Computed values

FrRb(O2)2 (C2/m)
functional: DFT (r2SCAN)
mean Bader effective charge Q_B of Fr: 0.90 e
mean Bader effective charge Q_B of Rb: 0.89 e
mean Bader effective charge Q_B of O: -0.45 e